Simulation summary

Calculations on an O atom (bonded to 1 In, 1 Ga and 1 Zn; 3.31 Å from the defect) at an O vacancy (charge 0; the missing O was bonded to 1 Ga and 2 Zn; nearest metals Ga at 1.4 Å, Zn at 1.5 Å, Zn at 2.1 Å, Zn at 3.1 Å and In at 3.5 Å) in amorphous In-Ga-Zn-O (In:Ga:Zn = 2:1:3) with r²SCAN (remark: such values missed their lab check; a learned potential made the glass) yield a ¹⁷O quadrupolar coupling constant C_Q of 3.19 MHz and a quadrupolar asymmetry of 0.44.